Simulation summary

a cluster of 5 Re atoms on the bare RuAl(110) surface (energetically best mounded or standing shape) was studied in PBEsol, where its shortest Re-Re distance within the cluster equals 2.42 Å, its shortest distance to a surface Ru atom equals 2.40 Å, its net Bader charge on the cluster equals -0.96 e, its net Hirshfeld spin moment on the cluster equals 0.0 μB and its adhesion energy against the free cluster frozen in this shape (positive if bound) equals 16.12 eV.
a 4-atom Re cluster on bare rutile TiO2(110) (lowest heaped or upright form) was studied in r2SCAN+rVV10 (remark: depends on the slab's thickness), where its shortest Re-Re distance within the cluster equals 2.29 Å, its shortest distance to a surface O atom equals 2.01 Å, its net Bader charge on the cluster equals 1.79 e, its net Hirshfeld spin moment on the cluster equals 2.6 μB and its adhesion energy against the free cluster frozen in this shape (positive if bound) equals 9.65 eV.